{"formula": "Bi₂Zn₂Ba", "sg": "Pnma", "xc": "r2SCAN+rVV10", "mean Bader basin volume (Ba) [Å³]": 29.4, "mean Bader basin volume (Zn) [Å³]": 19.4, "mean Bader basin volume (Bi) [Å³]": 38.6}
{"formula": "Ca2Cu2ZrS5", "sg": "C2/m", "xc": "r2SCAN", "mean Bader basin volume (Ca) [Å³]": 13.6, "mean Bader basin volume (Cu) [Å³]": 12.7, "mean Bader basin volume (Zr) [Å³]": 12.4, "mean Bader basin volume (S) [Å³]": 25.8}
{"formula": "VNb₂Se₄", "sg": "C2/m", "xc": "r2SCAN", "mean Bader basin volume (Nb) [Å³]": 14.4, "mean Bader basin volume (V) [Å³]": 11.3, "mean Bader basin volume (Se) [Å³]": 24.8}
{"formula": "Bi₆AgS₉", "sg": "C2/m", "xc": "r2SCAN+rVV10", "mean Bader basin volume (Ag) [Å³]": 19.2, "mean Bader basin volume (Bi) [Å³]": 23.3, "mean Bader basin volume (S) [Å³]": 26.9}
{"formula": "C₁₈H₁₄AuCl₂PSe", "sg": "P1̄", "xc": "r2SCAN+rVV10", "mean Bader basin volume (Au) [Å³]": 21.3, "mean Bader basin volume (C) [Å³]": 11.5, "mean Bader basin volume (P) [Å³]": 8.3, "mean Bader basin volume (H) [Å³]": 6.4, "mean Bader basin volume (Se) [Å³]": 31.7, "mean Bader basin volume (Cl) [Å³]": 33.1}
{"formula": "PtCoCuS₄", "sg": "Imma", "xc": "r2SCAN", "mean Bader basin volume (Cu) [Å³]": 14.0, "mean Bader basin volume (Co) [Å³]": 9.2, "mean Bader basin volume (Pt) [Å³]": 15.5, "mean Bader basin volume (S) [Å³]": 18.9}
{"formula": "ZnNi₃Si₂", "sg": "P1", "xc": "r2SCAN", "mean Bader basin volume (Ni) [Å³]": 11.4, "mean Bader basin volume (Zn) [Å³]": 10.5, "mean Bader basin volume (Si) [Å³]": 11.5}
{"formula": "perovskite KZnF3", "sg": "Pm-3m", "xc": "r2SCAN", "mean Bader basin volume (K) [Å³]": 17.6, "mean Bader basin volume (Zn) [Å³]": 8.3, "mean Bader basin volume (F) [Å³]": 13.5}
{"formula": "AlInTa₄C₂", "sg": "P6̄m2", "xc": "r2SCAN", "mean Bader basin volume (Ta) [Å³]": 14.8, "mean Bader basin volume (In) [Å³]": 21.3, "mean Bader basin volume (Al) [Å³]": 16.7, "mean Bader basin volume (C) [Å³]": 10.9}
{"formula": "C₇H₆ClN₅Zn", "sg": "P2₁/c", "xc": "r2SCAN+rVV10", "mean Bader basin volume (Zn) [Å³]": 11.9, "mean Bader basin volume (C) [Å³]": 9.6, "mean Bader basin volume (N) [Å³]": 13.4, "mean Bader basin volume (H) [Å³]": 6.3, "mean Bader basin volume (Cl) [Å³]": 36.1}
{"formula": "Y₈AsP₃S₄", "sg": "R3̄m", "xc": "r2SCAN", "mean Bader basin volume (Y) [Å³]": 15.2, "mean Bader basin volume (As) [Å³]": 31.5, "mean Bader basin volume (P) [Å³]": 30.1, "mean Bader basin volume (S) [Å³]": 28.3}
{"formula": "Eu₂TeBr₂", "sg": "R3̄m", "xc": "r2SCAN+rVV10", "mean Bader basin volume (Eu) [Å³]": 21.8, "mean Bader basin volume (Te) [Å³]": 46.5, "mean Bader basin volume (Br) [Å³]": 42.3}
{"formula": "La3Pt4Ga4", "sg": "Immm", "xc": "r2SCAN", "mean Bader basin volume (La) [Å³]": 20.5, "mean Bader basin volume (Pt) [Å³]": 25.6, "mean Bader basin volume (Ga) [Å³]": 15.3}
{"formula": "Sn₇Mn₈La₂₁C₁₂", "sg": "Fm3̄m", "xc": "r2SCAN", "mean Bader basin volume (La) [Å³]": 25.0, "mean Bader basin volume (Mn) [Å³]": 14.1, "mean Bader basin volume (Sn) [Å³]": 46.5, "mean Bader basin volume (C) [Å³]": 15.9}
{"formula": "LaRuGa6", "sg": "P4/mmm", "xc": "r2SCAN", "mean Bader basin volume (La) [Å³]": 23.0, "mean Bader basin volume (Ru) [Å³]": 20.3, "mean Bader basin volume (Ga) [Å³]": 17.9}
{"formula": "strontium hafnium oxide", "sg": "Cmcm", "xc": "r2SCAN", "mean Bader basin volume (Sr) [Å³]": 16.5, "mean Bader basin volume (Hf) [Å³]": 9.7, "mean Bader basin volume (O) [Å³]": 14.1}
{"formula": "C₁₀H₁₆O₃", "sg": "P2₁", "xc": "r2SCAN+rVV10", "mean Bader basin volume (C) [Å³]": 8.0, "mean Bader basin volume (H) [Å³]": 6.6, "mean Bader basin volume (O) [Å³]": 17.5}
{"formula": "ZnBa₃Te₂O₉", "sg": "P3̄m1", "xc": "r2SCAN", "mean Bader basin volume (Ba) [Å³]": 22.1, "mean Bader basin volume (Zn) [Å³]": 9.0, "mean Bader basin volume (Te) [Å³]": 10.8, "mean Bader basin volume (O) [Å³]": 13.2}
{"formula": "Sr2Au4Sn3Bi", "sg": "P-4m2", "xc": "r2SCAN", "mean Bader basin volume (Sr) [Å³]": 20.8, "mean Bader basin volume (Au) [Å³]": 28.7, "mean Bader basin volume (Sn) [Å³]": 24.8, "mean Bader basin volume (Bi) [Å³]": 29.0}
{"formula": "Ag3Mn3TiS8", "sg": "R-3m", "xc": "r2SCAN", "mean Bader basin volume (Ag) [Å³]": 17.8, "mean Bader basin volume (Mn) [Å³]": 10.2, "mean Bader basin volume (Ti) [Å³]": 8.9, "mean Bader basin volume (S) [Å³]": 23.0}
{"formula": "Sr8BiSb3I4", "sg": "R-3m", "xc": "r2SCAN+rVV10", "mean Bader basin volume (Sr) [Å³]": 22.0, "mean Bader basin volume (Bi) [Å³]": 59.2, "mean Bader basin volume (Sb) [Å³]": 57.7, "mean Bader basin volume (I) [Å³]": 56.0}
{"formula": "C₁₀H₁₄N₂O₆S₂", "sg": "P2₁/c", "xc": "r2SCAN+rVV10", "mean Bader basin volume (C) [Å³]": 10.7, "mean Bader basin volume (H) [Å³]": 3.9, "mean Bader basin volume (O) [Å³]": 17.3, "mean Bader basin volume (N) [Å³]": 16.4, "mean Bader basin volume (S) [Å³]": 5.2}
{"formula": "Mo₆SrTe₈", "sg": "R3̄", "xc": "r2SCAN+rVV10", "mean Bader basin volume (Sr) [Å³]": 19.9, "mean Bader basin volume (Mo) [Å³]": 15.5, "mean Bader basin volume (Te) [Å³]": 33.8}
{"formula": "In₂Ba₃P₄", "sg": "Pnnm", "xc": "r2SCAN+rVV10", "mean Bader basin volume (Ba) [Å³]": 28.4, "mean Bader basin volume (In) [Å³]": 22.3, "mean Bader basin volume (P) [Å³]": 35.5}
{"formula": "TaCuSrS₄", "sg": "P2₁/m", "xc": "r2SCAN+rVV10", "mean Bader basin volume (Sr) [Å³]": 19.8, "mean Bader basin volume (Cu) [Å³]": 13.7, "mean Bader basin volume (Ta) [Å³]": 14.2, "mean Bader basin volume (S) [Å³]": 30.7}
{"formula": "Fe₂HfSc", "sg": "Fm3̄m", "xc": "r2SCAN", "mean Bader basin volume (Sc) [Å³]": 10.5, "mean Bader basin volume (Hf) [Å³]": 15.7, "mean Bader basin volume (Fe) [Å³]": 18.8}
{"formula": "RbHS₃", "sg": "P2₁", "xc": "r2SCAN+rVV10", "mean Bader basin volume (Rb) [Å³]": 27.8, "mean Bader basin volume (H) [Å³]": 4.5, "mean Bader basin volume (S) [Å³]": 29.5}
{"formula": "SnCdEu", "sg": "P6₃mc", "xc": "r2SCAN", "mean Bader basin volume (Eu) [Å³]": 22.0, "mean Bader basin volume (Cd) [Å³]": 26.0, "mean Bader basin volume (Sn) [Å³]": 34.9}
{"formula": "C₁₀H₁₂N₂O₃S", "sg": "P1̄", "xc": "r2SCAN+rVV10", "mean Bader basin volume (C) [Å³]": 9.4, "mean Bader basin volume (H) [Å³]": 6.0, "mean Bader basin volume (O) [Å³]": 17.8, "mean Bader basin volume (N) [Å³]": 12.3, "mean Bader basin volume (S) [Å³]": 4.4}
{"formula": "Ga₁₂Pd₆Ca", "sg": "R3̄m", "xc": "r2SCAN", "mean Bader basin volume (Ca) [Å³]": 15.8, "mean Bader basin volume (Pd) [Å³]": 19.3, "mean Bader basin volume (Ga) [Å³]": 16.0}
{"formula": "AlZnLa₃Se₇", "sg": "P6₃", "xc": "r2SCAN+rVV10", "mean Bader basin volume (La) [Å³]": 21.7, "mean Bader basin volume (Zn) [Å³]": 14.6, "mean Bader basin volume (Al) [Å³]": 5.8, "mean Bader basin volume (Se) [Å³]": 32.2}
{"formula": "SnGa₂Au₆", "sg": "C2/m", "xc": "r2SCAN", "mean Bader basin volume (Au) [Å³]": 21.5, "mean Bader basin volume (Ga) [Å³]": 13.0, "mean Bader basin volume (Sn) [Å³]": 18.1}